Computed values

Task: estimate the r²SCAN ΔSCF on HSE06 geometries result for an O atom (bonded to 3 Zn at 1.96 to 2.04 Å and 1 In at 2.14 Å; 2.9 Å from the defect's centre; 2.8 Å into the amorphous InGaZn4O7 from the interface) at an O vacancy with added N (charge 0; spin moment 1 μB; 2.2 Å into the amorphous InGaZn4O7 from the interface) in a stack of amorphous Al2O3 film on amorphous InGaZn4O7 (remark: atoms' shifts narrowly missed their lab check; one small model of the interface; the mean of any spin-split line).
Answer: change in the same atom's O 1s binding energy on introducing the defect -0.04 eV

Q: What does ωB97M-V/C-PCM//B3LYP-D4 give for the aqueous oxidation of the Si-Ge bond of SiH2-Ge on an edge of a ten-atom cage cut from silicon and capped with H, as on a (100) face, with Si elsewhere (a cluster model of SiGe) by H2O2 (extra explicit H2O: 3, etchant: 1 mol/L, reaction type: multistep oxidation) (remark: this method missed its lab check; the change with temperature is unreliable; ωB97M-V's barriers for Ge and SiGe are far above those from measured etch rates)?
A: The log10 of the Eyring rate constant per bond (s⁻¹) at 80 °C and 1 M etchant is -7.5.

Q: What does DFT-LDA give for a bilayer of SnSSe (Se-Sn-S from the bottom) on SnS2 sliding from AbC AcB to AbC BaC stacking (sites lettered from the bottom, anions in capitals, strained to a common lattice) (remark: not checked against measurements; the LDA lacks long-range dispersion)?
A: The interlayer binding energy density in AbC AcB stacking is 11.86 meV Å⁻².

Task: estimate the RPBE result for PtAl2 [Fm-3m] (C1 (fluorite) structure, fully relaxed tensile deformation in the [210] direction) (remark: the same calculation in r2SCAN missed its lab check; in r2SCAN an instability sets in before the peak).
Answer: tensile σ_ideal (first true-stress peak) 22.7 GPa

Task: estimate the HSE result for an O vacancy near the interface of the (001) face of monoclinic HfO2 on amorphous SiO2 (interface 1, 1.5 Å deep in monoclinic HfO2, 3 bonds to Hf) (remark: one site in one model; a lower state of another sort isn't counted; this method missed its lab check).
Answer: U_eff = E(q+1) + E(q−1) − 2E(q) at q = +1 0.59 eV

Task: estimate the r²SCAN ΔSCF on r²SCAN+rVV10 geometries result for a surface Ta atom (bonded to H and 10 Ta, and to C and Al of the adsorbate; 0.1 Å above the adsorbate-free surface's top heavy atom) beside reacted AlMe2Cl (split into C2H5Al (on Ta), H (on Ta) and Cl (on Ta)) on pristine tantalum (110) substrate (adsorbed at a surface density of 0.81 × 10¹⁴ per cm²) (remark: its lab check passed, but had no case like this; other products may be lower).
Answer: Ta 4f7/2 core-level binding energy relative to E_F (calibrated against one experimental peak) 22.20 eV, binding energy offset of the tantalum 4f7/2 photoemission peak from the substrate's own peak 0.63 eV, initial-state contribution to the Ta 4f7/2 core-level shift relative to the substrate peak 0.64 eV and final-state term of ΔE_B(Ta 4f7/2) relative to the substrate peak -0.01 eV

Q: What does r²SCAN ΔSCF give for a Zn atom (with a share of the trapped electrons; neighbours O at 1.99, 2.02 and 2.13 Å; nearest metal Zn at 2.50 Å; 1.62 Å from the defect) at an O vacancy (charge 0; the missing O was bonded to 1 In and 2 Zn; nearest metals Zn at 1.6 Å, Zn at 1.6 Å, In at 2.1 Å, Zn at 2.8 Å and In at 3.0 Å) in amorphous In-Ga-Zn oxide (In:Ga:Zn = 1:1:2) (remark: not checked against measurements; a learned potential made the glass)?
A: The Zn 2p chemical shift in binding energy, referenced to the average of all Zn sites in the defect-free film is -0.12 eV.

Q: What does r²SCAN give for the Si adatom on Si/W-terminated C11b WSi2(110) (ideal cut) (remark: this method missed its lab check on pure metals' adatoms; this ideal face wouldn't be stable in equilibrium)?
A: The diffusion barrier E_m along [-110] is 0.68 eV and the E_m⊥, migration barrier perpendicular to the [-110] direction is 0.68 eV.

Task: estimate the r²SCAN result for an unsupported (111) film with a thickness of 0.62 nm, made of NiSi2 [Fm-3m] (6 atomic layers, Si termination top and bottom, bulk-truncated d_12(Si–Ni) = 0.78 Å, ordered H adatoms (8 nm⁻²) on the top face only, 300 K, I ∥ [1-21]) (remark: not checked against measurements; magnetic here, unlike the bulk, perhaps spuriously).
Answer: Sharvin conductance per width G_Sh/W at a Fermi-level offset of +0.2 eV 3.50 G₀/nm

Task: estimate the HSE06-D3(BJ)//r²SCAN+rVV10 result for the reaction Hf(CH3COO)4* → Hf vacancy + Hf(CH3COO)4(g) at a top Hf atom (originally bonded to 6 F; already out on the surface, 6.3 Å from its lattice site) on F-covered monoclinic HfO2(-111), 18.3 F atoms/nm² (rebuilt surface structure, A_cell = 1.31 nm²) (remark: not checked against measurements; crowded by its periodic images; includes a rearrangement of the surface; the surface has many rebuilt forms, and lower ones may exist; the surface is metastable, as it has a lower form).
Answer: etch product desorption energy 4.42 eV

Q: What does HISS give for a complex of the oxygen vacancy and nitrogen substituting for oxygen in monoclinic HfO2 (O sites: CN = 4 to Hf, d_avg = 2.20 Å, and CN = 3 to Hf, d_avg = 2.08 Å, M = 1 μB (q = 0), 0 μB (q = -1), metastable at q = -1) (remark: such values missed their lab check)?
A: The vertical emission energy for radiative electron capture at charge state 0 is 0.37 eV and the vertical photoionisation energy for electron release from charge state -1 is 2.50 eV.

Q: What does rev-vdW-DF2 give for the band of the symmetric Hf-C stretch of CH bonded to two C and Hf (mixed with the skeletal bend at Hf bonded to five C and three O; one mode per cell) at the reacting site after the step O-Hf(C5H5)(NMe2)(OH)* + H2O → O-Hf(C5H5)(OH)2* + HNMe2 (earlier: HfCp(NMe2)3 binds at O-H and loses NMe2 as HNMe2, then H2O replaces the grafted group's NMe2 with OH, releasing HNMe2) on α-cristobalite SiO2(101) surface with 4.9 single silanol groups per nm² (supercell cross-section 1.6 nm²) (remark: not checked against measurements; the product may have lower forms; less sure, as it couples to atoms that were held)?
A: The out-of-plane IR intensity per cell is 10 km/mol.

Q: What does ωB97M-V/C-PCM//B3LYP-D4 give for the aqueous cleavage of the Ge-N bond of GeF3-NHGe(OH)3 (a cluster model of the oxidised surface of a nitride of Ge) by HF with H3O⁺ (3 further explicit waters, etchant at 1 mol/L, its parts already together, associative path) (remark: this method missed its lab check; in ωB97M-V/SMD it lies below a neighboring minimum, so is no barrier from that side)?
A: The G_rel of the 1st TS (forming Ge–O bond, 25 °C, zero at separated reactants) is 33.6 kJ/mol.

Q: What does B3LYP-D4/C-PCM with no outer waters give for [Sr(C4H4O6)(H2O)6](aq) (dodecahedral, singlet, ligand bound by 2 carboxyl O, protonated at alcohol O ×2; ligand, in any protonation state: L-tartrate)?
A: The maximum harmonic vibrational wavenumber is 3853 cm-1.

Q: What does PBE0-D3(BJ)/SMD//B3LYP-D4 give for the aqueous oxidation of the Si-Ge bond of SiH(GeH3)2-GeH3 (a cluster model of SiGe) by H2O2 with HCl (3 further explicit waters, etchant at 1 mol/L, its parts already together, one-step oxidation) (remark: this method missed its lab check)?
A: The ΔG_RC relative to isolated reactants (T = 25 °C) is 24.0 kJ/mol, the Gibbs energy of the transition state relative to the separated reactants (Si-O forms, Ge-O forms, Si-Ge breaks, O-O breaks and 2 H transfers, 25 °C) is 133.4 kJ/mol and the Gibbs energy ΔG of the post-reactive complex relative to the reactants at infinite separation (25 °C) is -378.1 kJ/mol.

Task: estimate the r²SCAN+rVV10 result for Sb_6/1T-HfS2 (monolayer) (minimum-energy configuration found, non-reacted with the surface) (remark: this method missed its lab check).
Answer: average adatom–adatom binding energy per atom of the cluster, isolated-adatom reference (positive = attractive) 1.87 eV, adatom detachment energy (one atom, final state an isolated adatom) 1.97 eV, per-atom atomization energy of the supported cluster, to free atoms and the bare surface 2.35 eV, energy cost of dividing into two surface-bound clusters with 4 and 2 atoms 1.35 eV and energy cost of dividing into two surface-bound clusters with 3 and 3 atoms 1.77 eV